DFT results

[r²SCAN+rVV10 with HSE06 band edges] Fm-3m SrSe(100)/Ia-3 La2O3(110) heterostructure: valence-band edge of SrSe above that of La2O3 = 1.38 eV, conduction-band edge of SrSe above that of La2O3 = -0.594 eV
[DFT-r2SCAN] Ta3Ru/a-Al2O3 interface (remark: a learned potential made the glass; this method failed a lab check: effective work function on HfO₂): WF_eff = 3.90 eV
[r²SCAN+rVV10] Fm-3m Au(100) covered by Fm-3m NbC(100), coincidence cell 3: work of separation = 1.85 J m⁻², shortest interatomic distance across the interface = 2.33 Å, work function of NbC minus that of Au = -1.48 eV
[DFT-r2SCAN] cubic N8 Sc1 Zr6 in Fm-3m: bulk modulus B_0 = 239 GPa